{"formula": "Hf4AuZnN2", "sg": "P-6m2, #187", "case": "197Au Mössbauer spectrum", "xc": "DFT-r2SCAN", "electric quadrupole splitting at the gold nucleus [mm/s]": -6.10, "main component Vzz of the EFG tensor at Au [×10²¹ V/m²]": -57.5, "EFG asymmetry parameter η at the Au site": 0.00}
{"formula": "SrAu2ZnIn", "sg": "I-4m2, #119", "case": "197Au Mössbauer spectrum", "xc": "DFT-r2SCAN", "electric quadrupole splitting at the gold nucleus [mm/s]": -1.76, "main component Vzz of the EFG tensor at Au [×10²¹ V/m²]": -15.4, "EFG asymmetry parameter η at the Au site": 0.69}
{"formula": "MoNiIr2", "sg": "Pmmn", "case": "193Ir Mössbauer spectrum", "xc": "DFT-r2SCAN", "electric quadrupole splitting at the iridium nucleus [mm/s]": -1.38, "main component Vzz of the EFG tensor at Ir [×10²¹ V/m²]": -8.51, "EFG asymmetry parameter η at the Ir site": 0.56}
{"formula": "PtIr2(NH3)10Cl10", "sg": "C2/m, #12", "case": "193Ir Mössbauer spectrum", "xc": "r²SCAN+rVV10", "electric quadrupole splitting at the iridium nucleus [mm/s]": 1.73, "main component Vzz of the EFG tensor at Ir [×10²¹ V/m²]": 11.2, "EFG asymmetry parameter η at the Ir site": 0.04}
{"formula": "Sc4IrBi2", "sg": "I4/mcm", "case": "193Ir Mössbauer spectrum", "xc": "DFT-r2SCAN", "electric quadrupole splitting at the iridium nucleus [mm/s]": -3.23, "main component Vzz of the EFG tensor at Ir [×10²¹ V/m²]": -21.0, "EFG asymmetry parameter η at the Ir site": 0.00}
{"formula": "CeAu4Cd2", "sg": "I4/mmm, #139", "case": "197Au Mössbauer spectrum", "xc": "DFT-r2SCAN", "electric quadrupole splitting at the gold nucleus [mm/s]": 1.09, "main component Vzz of the EFG tensor at Au [×10²¹ V/m²]": 10.2, "EFG asymmetry parameter η at the Au site": 0.14}
{"formula": "BaAgAuF6", "sg": "C2, #5", "case": "197Au Mössbauer spectrum", "xc": "DFT-r2SCAN", "electric quadrupole splitting at the gold nucleus [mm/s]": -1.51, "main component Vzz of the EFG tensor at Au [×10²¹ V/m²]": -14.1, "EFG asymmetry parameter η at the Au site": 0.31}
{"formula": "Co3IrGa4", "sg": "I4/mmm, #139", "case": "193Ir Mössbauer spectrum", "xc": "DFT-r2SCAN", "electric quadrupole splitting at the iridium nucleus [mm/s]": -0.64, "main component Vzz of the EFG tensor at Ir [×10²¹ V/m²]": -4.13, "EFG asymmetry parameter η at the Ir site": 0.00}
{"formula": "MgAg3Au2", "sg": "R32, #155", "case": "197Au Mössbauer spectrum", "xc": "DFT-r2SCAN", "electric quadrupole splitting at the gold nucleus [mm/s]": 0.04}
{"formula": "Ca2IrAu", "sg": "P4/mmm, #123", "case": "193Ir Mössbauer spectrum", "xc": "DFT-r2SCAN", "electric quadrupole splitting at the iridium nucleus [mm/s]": 2.10, "main component Vzz of the EFG tensor at Ir [×10²¹ V/m²]": 13.6, "EFG asymmetry parameter η at the Ir site": 0.00}
{"formula": "Pd2AuBi2", "sg": "Immm", "case": "197Au Mössbauer spectrum", "xc": "DFT-r2SCAN", "electric quadrupole splitting at the gold nucleus [mm/s]": 1.60, "main component Vzz of the EFG tensor at Au [×10²¹ V/m²]": 15.0, "EFG asymmetry parameter η at the Au site": 0.09}
{"formula": "Pt2Au2Zn3", "sg": "C2/m, #12", "case": "197Au Mössbauer spectrum", "xc": "DFT-r2SCAN", "electric quadrupole splitting at the gold nucleus [mm/s]": 2.16, "main component Vzz of the EFG tensor at Au [×10²¹ V/m²]": 20.0, "EFG asymmetry parameter η at the Au site": 0.34}
{"formula": "Y8RhAu2", "sg": "C2/m, #12", "case": "197Au Mössbauer spectrum", "xc": "DFT-r2SCAN", "electric quadrupole splitting at the gold nucleus [mm/s]": -2.31, "main component Vzz of the EFG tensor at Au [×10²¹ V/m²]": -20.6, "EFG asymmetry parameter η at the Au site": 0.59}
{"formula": "Ti3AuZn2", "sg": "P4/mmm, #123", "case": "197Au Mössbauer spectrum", "xc": "DFT-r2SCAN", "electric quadrupole splitting at the gold nucleus [mm/s]": -1.84, "main component Vzz of the EFG tensor at Au [×10²¹ V/m²]": -17.4, "EFG asymmetry parameter η at the Au site": 0.00}
{"formula": "CaAu2Zn2Ga", "sg": "P-3m1, #164", "case": "197Au Mössbauer spectrum", "xc": "DFT-r2SCAN", "electric quadrupole splitting at the gold nucleus [mm/s]": 1.77, "main component Vzz of the EFG tensor at Au [×10²¹ V/m²]": 16.7, "EFG asymmetry parameter η at the Au site": 0.00}
{"formula": "LaYAuZn", "sg": "P4mm, #99", "case": "197Au Mössbauer spectrum", "xc": "DFT-r2SCAN", "electric quadrupole splitting at the gold nucleus [mm/s]": -1.10, "main component Vzz of the EFG tensor at Au [×10²¹ V/m²]": -10.3, "EFG asymmetry parameter η at the Au site": 0.00}